crystal, symmetry, case, theory, remark, result
ordered Ge0.25Si0.75, P-4m2, "substitutional Cr on the Ge site, atomically ordered alloy, each species in equilibrium with its pure elemental phase", rev-vdW-DF2 with HSE06 band edges, not checked against measurements, E_form (EF at midgap) 2.33 eV; stable charge state q at midgap EF 0.00 e
PZT 50/50, R3m, "substitutional H on the O site, Wyckoff position 9b, coordinated by 1 Ti and 1 Zr at 2.05 Å on average", r2SCAN with HSE06 band edges + a polaron self-interaction correction, a charge may not be stable; such peaks were too low in GaN; this method missed its lab check on levels, PL band maximum ħω_max for radiative capture of a VBM hole in charge state 0 2.36 eV
amorphous Si3N4 with 4.3 NH2 and 4.3 NH per nm², -, "reaction [C2H3O2]* + Mo(C6H6)2 → [C2H3O2]Mo(C6H6)* + C6H6 at a full inhibitor layer of acetic acid (bound by AcOH + NH2* → C2H3O2* + NH3; 4.3 per nm²), 1.16 nm² cell, gas at 10 Pa", transition-state theory on optB88-vdW//r2SCAN+rVV10, "not checked against measurements; a structure isn't fully relaxed; from a constrained structure, not a true saddle; its edge-sharing tetrahedra may be unusually reactive; one patch of a glass that a learned potential made; the product can fall back, so it assumes a further step that takes 1 s; the slab has a lower form; the true top may be higher; with estimated vibrations", "log10(r_net / s⁻¹) per site at 150 °C, competing reactions neglected -9.9; log10(r_net / s⁻¹) per site at 250 °C, competing reactions neglected -7.8; log10(r_net / s⁻¹) per site at 350 °C, competing reactions neglected -6.1"
Pca2_1 ZrO2 (100) slab in vacuum (6 cation layers), -, "polar axis c, 1×2 cell, bare, doped with 2 N for O and 1 O vacancy per 51 Å² cell, dopants in the second cation layer", r2SCAN+rVV10, this method missed its lab check; the doped film is only metastable; the doped film is only metastable with the dopants in the middle, dopant segregation energy with respect to the film centre (negative if favourable) -0.214 eV per N
L12 TiPd3, Pm-3m, r2SCAN structure, PBEsol + Boltzmann transport with a constant mean free path, the same calculation in r2SCAN missed its lab check; the mean Hall coefficient's sign depends on the scattering that is assumed, ordinary Hall coefficient for ωcτ ≪ 1 at 295 K (RH < 0 for electrons) -12.0 ×10⁻¹⁰ m³/C
TaCl2⁺ formation from gas-phase TaFCl2 (e⁻ + TaFCl2 → TaCl2⁺ + F + 2e⁻), -, -, B2GP-PLYP-D3(BJ)//ωB97X-D3(BJ), not checked against measurements; a ground state's spin is unsure, thermochemical onset at 0 K 14.13 eV
an O vacancy in amorphous Ga-Zn oxide (Ga:Zn = 1:5), -, -, HSE06, a learned potential made the glass; not checked against measurements, "σ of the lowest one-hop vacancy barrier over sites, charge +2 0.39 eV"
gaseous CF2Cl, -, name: chlorodifluoromethyl radical, PBE0-D3(BJ)//ωB97X-D3(BJ), -, adiabatic ionization energy 8.54 eV
zincite (zinc oxide), -, "O interstitial, most stable configuration of each charge state", r2SCAN, not checked against measurements, "lowest principal value of the force dipole tensor at defect charge q = 0 (positive when it dilates the crystal) 8.9 eV; intermediate principal elastic dipole component, charge 0 (sign convention: positive = expansive) 9.2 eV; highest principal component of the elastic dipole tensor, P_max (charge state 0, positive for expansion of the host) 12.2 eV"
Ca-doped tetragonal (P42/nmc) Hf0.5Zr0.5O2 with Ca on 3.12% of cation sites and compensating vacancies on 1.56% of O sites, -, "coherent with the (001) plane of the polar phase at -2% biaxial strain, in its own most stable orientation, one SQS supercell (Zr16Hf15CaO63)", r2SCAN+rVV10, not checked against measurements, tr(ε∞)/3 4.88
diamond cubic Si, Fd-3m, "interstitial F, charge +1, C2 symmetry", PBEsol at r2SCAN's lattice, -, "⟨d(F–Si)⟩ (defect F, 2 neighbors, 64-site cell, 1 k-point) 1.772 angstrom"
bare Ru(0001) surface, -, "reaction Ru(chd)(CO)3 → Ru(chd)(CO)2* + CO* (Ru(chd)(CO)3 = tricarbonyl(1,3-cyclohexadiene)ruthenium) at a full inhibitor layer of bis(dimethylamino)dimethylsilane (bound by SiMe2(NMe2)2 → SiC6H17N2* + ½ H2; 1.9 per nm²), 1.57 nm² of surface per supercell", rev-vdW-DF2//r2SCAN+rVV10, "not checked against measurements; the inhibitors move aside, over an unknown barrier", "reaction energy to the adsorbed products, relative to the separated reactants -2.29 eV"
wurtzite GaN co-doped with Ca (25% of cation sites) and Hf (25% of cation sites), -, "zero stress, one Ga24Ca12Hf12N48 special quasirandom structure (SQS)", r2SCAN+rVV10, this method missed its lab check, high-frequency dielectric constant perpendicular to the c axis 5.76; ε∞ parallel to c 5.91
Si vacancy with added H near the interface of SiO2 on Si(001) (model 3), -, "in the silicon, 3.4 Å away from interface 1", HISS, one site in one model; a nearby site is lower; a lower state of another sort isn't counted; includes a wider rearrangement of the stack; not checked against measurements, "energy released on binding a free H atom, with the defect in charge state 0 both before and after 2.89 eV; BE relative to gas-phase atomic H (EF − EV = 0 in Si, positive = favorable binding) 3.48 eV; binding energy Eb with respect to a free H atom (EF at Si mid-gap, Eb > 0 if bound) 2.89 eV"
interstitial H in a non-crystalline In-Ga-Zn mixed oxide (In:Ga:Zn = 1:3:6 by moles of metal), -, "O–(1 In, 2 Zn) sites, mean value", r2SCAN, a learned potential made the glass; not checked against measurements, "energy relative to the average O site, charge +1 -0.38 eV"
Co-for-Si substitution at the Σ11 (113)[1-10] symmetric tilt grain boundary in cubic fluorite-type CoSi2, -, "energetically preferred site, antisite coverage of one per 0.94 nm²", r2SCAN, -, nearest-neighbour Co-Si distance of the antisite atom 2.14 angstrom; shortest Co-Co bond length at the antisite atom 2.32 angstrom; Co-antisite Bader charge -0.45 e; Hirshfeld magnetic moment of the Co antisite 0.79 μ_B; Voronoi cell volume of the Co antisite atom 11.5 Å^3
P4mm BaTiO3(001) slab between two SrO-terminated SrRuO3(001) electrodes held at the same potential, -, "17 cation planes thick, ending in TiO2, cubic perovskite SrRuO3 strained to fit the film, abrupt single-domain model, with Hf in place of all the outermost cations at its top interface", r2SCAN+rVV10, not checked against measurements, "ΔΦBn (mean of top and bottom interfaces, up minus down polarization) 0.10 eV; excess energy of the P↑ state over the P↓ state 0.04 J/m²; voltage on the top electrode that equalizes the depths of the two ferroelectric wells, to first order -0.08 V"
alpha-alumina, R-3c, "Al-vacancy-assisted migration of Al-site Sc, path: the lowest for long-range travel, charge -3", HSE06, a rival form or path lies close; not checked against measurements, "lowest eigenvalue of the saddle-point elastic dipole tensor relative to the orientation-averaged ground state (positive for lattice expansion) -0.4 eV; intermediate principal component of the activation elastic dipole, saddle point minus orientation-averaged ground state (positive if it expands the crystal) 9.3 eV; max. principal value of the migration dipole tensor, transition state minus orientational average of the ground state (> 0 for expansion) 14.5 eV"
AlF3 surface species on an Al3Ta(110) slab with aluminum termination, -, -, r2SCAN+rVV10//rev-vdW-DF2, the same calculation in rev-vdW-DF2 missed its lab check on binding energies, Gibbs free energy change on adsorption (harmonic) at 200 °C and 10 Pa -1.41 eV; Gibbs free energy change on adsorption (harmonic) at 300 °C and 10 Pa -1.16 eV; Gibbs free energy change on adsorption (harmonic) at 400 °C and 10 Pa -0.91 eV
single P dopant replacing a host atom 0.7 Å under the Mo(111) surface, -, -, r2SCAN+rVV10 on rescaled rev-vdW-DF2 geometries, the same calculation in rev-vdW-DF2 missed its lab check on pure metals, "substitution energy E_sub with PH3 gas minus 3/2 H2 as the P reservoir and solid Mo as the Mo reservoir -1.66 eV; E_seg (vs. equivalent site 5.2 Å deep, negative when this site is preferred) -1.91 eV"
gaseous chlorodimethylindium (InMe2Cl), -, "C atom (bonded to 3 H and In; one of 2 alike), free molecule", RPBE ΔSCF on r2SCAN+rVV10 geometries, "its lab check passed, but lacked some of these elements", vacuum-referenced C 1s core-level binding energy calibrated against one experimental peak 290.05 eV; C 1s binding energy shift relative to C bonded to 4 H in gas-phase CH4 -0.79 eV
"In-Ga-Zn oxide (amorphous, 1:2:1 metal atomic ratio)", -, "O atom (neighbours Ga at 1.81 Å (which has 4 O), Zn at 1.94 Å (5 O), Zn at 2.10 Å (4 O); 3.42 Å from the defect) at interstitial H (charge -1; as H on metal; nearest metals Zn at 1.8 Å, In at 1.9 Å, Zn at 2.8 Å, Ga at 3.0 Å and Zn at 3.2 Å)", r2SCAN, "not checked against measurements; a learned potential made the glass; usually not the lowest form at this charge; includes a lasting rearrangement of the glass; without the cell's charged background, about 0.2 eV higher per unit of positive charge; with the core hole its sign may differ", initial-state ΔBE(O 1s) vs. the O mean in the defect-free film -0.80 eV; initial-state oxygen 1s core-electron binding energy minus that of the same atom without the defect -0.43 eV
"SiHBr3/TiSi2(021) adsorption system (C49 phase, Si outermost layer, axes ordered a < c < b)", -, -, rev-vdW-DF2, this method missed its lab check on binding energies, Gibbs free energy change on adsorption (harmonic) at 200 °C and 10 Pa 0.87 eV; Gibbs free energy change on adsorption (harmonic) at 300 °C and 10 Pa 1.12 eV; Gibbs free energy change on adsorption (harmonic) at 400 °C and 10 Pa 1.37 eV
"V–Ni pair (neutral atoms, isolated)", -, "lowest-lying state found, measured from the free-atom dissociation limit", scalar-relativistic Hartree-Fock, not checked against measurements, interaction potential at an internuclear distance of 1.8 Å 4.909 eV; interaction potential at an internuclear distance of 2 Å 2.747 eV
reaction Rh(Me-amd)(CO)2* + H* → Rh(CO)2* + HMe-amd* on Al/Rh-terminated RhAl(110), -, "HMe-amd: N,N'-dimethylacetamidine, Me-amd: N,N'-dimethylacetamidinate", RPBE//rev-vdW-DF2, this method puts whole depositions too far uphill, ΔEr (each adsorbed species calculated separately) -0.04 eV
amorphous InGaZnO4 (cooled at 3 K/ps), -, "O atom (bonded to 2 In and 2 Ga; 3.28 Å from the defect) at an O vacancy (charge 0; the missing O was bonded to 1 In, 1 Ga and 1 Zn; nearest metals Ga at 1.5 Å, Zn at 1.8 Å, In at 1.8 Å, In at 3.4 Å and Zn at 3.4 Å)", r2SCAN, "such values missed their lab check; a learned potential made the glass; the sign means little, as η is near 1", ¹⁷O quadrupole coupling constant (C_Q) -3.82 MHz; η (EFG) 0.93
gas-phase dissociative ionization e⁻ + GaMe3(NMe3) → GaMe3 + NMe3⁺ + 2 e⁻, -, -, r2SCAN-D4//ωB97X-D3(BJ), not checked against measurements, thermochemical onset at 0 K 8.34 eV
"In-Ga-Zn oxide (amorphous, 5:1:6 metal atomic ratio)", -, "O atom (bonded to 3 In; 2.80 Å from the defect) at an O vacancy holding one H (charge -1; as H on metal; the missing O was bonded to 2 In and 2 Zn; nearest metals Zn at 1.8 Å, In at 2.0 Å, Zn at 2.3 Å, In at 2.7 Å and In at 3.7 Å)", HSE06 on r2SCAN geometries, "such values missed their lab check; a learned potential made the glass; it may ionize in a larger cell; metals trap two of the electrons, and in HSE06 such forms are almost never as stable as charge +1", ¹⁷O quadrupole coupling constant (C_Q) 4.65 MHz
the gas-phase dissociative ionization e⁻ + SbEt → Sb⁺ + C2H5 + 2 e⁻, -, -, CCSD(T)//ωB97X-D3(BJ), not checked against measurements; an atom's spin-orbit lowering may be too small, thermochemical onset at 0 K 10.54 eV
amorphous InZnO_x (In/Zn = 1/3), -, "Zn atom (neighbours O at 1.94, 1.95, 2.03 and 2.04 Å; H at 1.85 Å; nearest metal In at 2.85 Å; 1.85 Å from the defect) at interstitial H (charge 0; as H on metal; nearest metals Zn at 1.8 Å, Zn at 2.0 Å, In at 2.3 Å, In at 3.0 Å and Zn at 3.1 Å)", r2SCAN, a learned potential made the glass; the structure isn't a minimum in HSE06; this form is never the stable one in HSE06, site-projected s spin magnetisation (PAW sphere) -0.009 electrons; atomic p spin population (PAW sphere) -0.004 electrons; on-site d spin population (PAW sphere) 0.049 electrons
gas-phase reaction Ru(tmm)(CO)2 + Si(OH)(CH3)(OSiH3)2 → RuH(OSi(CH3)(OSiH3)2)(tmm)(CO)2, -, second reactant: a molecular model of a silanol beside a methyl; surface modeled: a low-k organosilicate; tmm: trimethylenemethane, PBE0-D3(BJ)//ωB97X-D3(BJ), not checked against measurements, "enthalpy of activation at 298 K (triplet pathway, from separated reactants) 216.5 kJ/mol"
wurtzite AlN co-doped with Ga (16.7% of cation sites) and La (16.7% of cation sites), -, "zero stress, one Al32Ga8La8N48 special quasirandom structure (SQS)", r2SCAN, the same calculation in r2SCAN+rVV10 missed its lab check, kt2 (electromechanical coupling) 3.3 %